Simulation summary

- Co4 Ge3 Zn3 (space group I4/mmm): r²SCAN density 8.40 g/cm³, cohesive energy 3.53 eV/atom, states at Fermi level 0.24 per eV per atom
- Ba1 O4 U1 (space group I41/a): r2SCAN+rVV10 density 7.94 g/cm³, cohesive energy 6.51 eV/atom; vs observed: Ba1 O4 U1 (orthorhombic, Pbcm): density = 7.56 g/cm³ (298 K)
- F6 Mg1 Pt1 (space group R-3): r²SCAN density 5.65 g/cm³, cohesive energy 4.01 eV/atom
- Ge2 Nb1 (space group P6222): r²SCAN density 8.15 g/cm³, energy above competing phases -33 meV/atom, cohesive energy 5.06 eV/atom, states at Fermi level 0.47 per eV per atom; vs observed: density = 8.295 g/cm³ (CrSi2 type, X-ray density)
- Ru1 Si1 Th1 (space group P4/nmm): PBE density 9.73 g/cm³, cohesive energy 6.67 eV/atom, states at Fermi level 0.69 per eV per atom
- As4 Cs1 Na1 Pd4 (space group Amm2): r²SCAN density 6.19 g/cm³, energy above competing phases 21 meV/atom, cohesive energy 3.47 eV/atom, states at Fermi level 0.31 per eV per atom
- Be4 N12 P6 S1 (space group I-43m): r²SCAN density 2.95 g/cm³, energy above competing phases -1 meV/atom, cohesive energy 5.06 eV/atom
- Ba2LaNbO6 (space group R-3): r²SCAN density 6.18 g/cm³, energy above competing phases -16 meV/atom, cohesive energy 6.43 eV/atom
- rhombohedral perovskite LaCoO3, spin polarization neglected: r2SCAN+U density 7.40 g/cm³; vs observed: LaCoO3 (R-3c): density = 7280 kg/m³ (298 K, from lattice constants)
- Hf1 S6 Sn2 (space group P-31m): r2SCAN+rVV10 density 4.84 g/cm³, energy above competing phases 68 meV/atom, cohesive energy 4.45 eV/atom
- Co2 K1 Na1 O4 (space group I-4): r2SCAN+U density 3.65 g/cm³, energy above competing phases 90 meV/atom
- B6 Ba2 O12 Pb1 (space group R-3): r2SCAN+rVV10 density 4.48 g/cm³, energy above competing phases 23 meV/atom, cohesive energy 6.50 eV/atom
- O4 Se2 Th3 (space group I4/mmm): r2SCAN+rVV10 density 9.64 g/cm³, energy above competing phases 4 meV/atom, cohesive energy 7.54 eV/atom
- alpha-CsPbI3 (space group Pm-3m): r2SCAN+rVV10 density 4.86 g/cm³, energy above competing phases 59 meV/atom, cohesive energy 2.79 eV/atom
- Cu1 Ga1 Pt2 (space group P4/mmm): r²SCAN density 15.54 g/cm³, energy above competing phases 57 meV/atom, cohesive energy 4.98 eV/atom, states at Fermi level 0.22 per eV per atom
- LaCuSn (space group P63/mmc): r²SCAN density 7.06 g/cm³, energy above competing phases -49 meV/atom, cohesive energy 4.35 eV/atom, states at Fermi level 0.16 per eV per atom
- As1 Mg1 Na1 O4 (space group Pnma): r²SCAN density 3.80 g/cm³, energy above competing phases 12 meV/atom, cohesive energy 4.54 eV/atom
- I6 Sn1 Th1 (space group P-31c): r2SCAN+rVV10 density 5.15 g/cm³, energy above competing phases 1 meV/atom, cohesive energy 3.39 eV/atom
- Al8 Cu4 Sc1 (space group I4/mmm): r²SCAN density 4.51 g/cm³, energy above competing phases 17 meV/atom, cohesive energy 4.02 eV/atom, states at Fermi level 0.28 per eV per atom
- I6 K3 Y1 (space group R3): r2SCAN+rVV10 density 3.50 g/cm³, cohesive energy 3.21 eV/atom
- S1 Zr1 (space group P4/nmm): r²SCAN density 5.68 g/cm³, energy above competing phases 197 meV/atom, cohesive energy 5.99 eV/atom, states at Fermi level 0.67 per eV per atom
- Pd1 S2 W1 (space group P63mc): r2SCAN+rVV10 density 9.28 g/cm³, energy above competing phases 194 meV/atom, cohesive energy 5.25 eV/atom
- Ba1 Pt1 Sr1 (space group F-43m): PBE density 6.38 g/cm³, energy above competing phases 25 meV/atom, cohesive energy 3.63 eV/atom, states at Fermi level 0.23 per eV per atom
- Nb2 Sb4 Ta3 (space group Cm): PBE density 10.48 g/cm³, energy above competing phases 13 meV/atom, cohesive energy 5.67 eV/atom, states at Fermi level 0.45 per eV per atom